Computed values

Q: What does r2SCAN give for an O atom (bonded to 1 In and 2 Zn; 3.90 Å from the defect) at interstitial H (charge -1; as H on metal; nearest metals Zn at 1.6 Å, In at 2.5 Å, Zn at 2.7 Å, Zn at 3.0 Å and In at 3.1 Å) in amorphous InGaZnO4 of low density (4.75 g/cm³) (remark: such values missed their lab check; a learned potential made the glass; usually not the lowest form at this charge; includes a lasting rearrangement of the glass)?
A: The ¹⁷O NMR quadrupolar coupling parameter C_Q is 5.69 MHz and the η (EFG) is 0.32.